DFT results

Compound & Space group & Case & Functional & Remark & Result \\
\hline
Fe2Pd7 & Fmmm & - & r²SCAN & - & near-Fermi-level density of states (DOS, window half-width ≈ 0.2 eV) 0.548 states/eV per atom; spin polarization around the Fermi energy -50.49 %; max. atomic spin moment m$_{s}$ 3.566 Bohr magnetons \\
GaAl$_{2}$P$_{3}$ & P3m1 & neutral P vacancy ($\mathrm{V_{P}}$) (next to 4 Al), simulation box of 24 atoms & LDA & doubtful: the moment doesn't fit the electron count, so bands are partly filled on this k-mesh & total spin moment m$_{s}$ of the cell 0.769 Bohr magnetons; max. atomic spin moment m$_{s}$ 0.047 Bohr magnetons \\